Calculated properties

Crystal; Symmetry; Functional; Remark; Formation enthalpy [eV/atom]
AgI5Zn2; P1; PBEsol; doubtful: it relaxed to a cell whose proportions differ from the given one's by over 8%; -0.6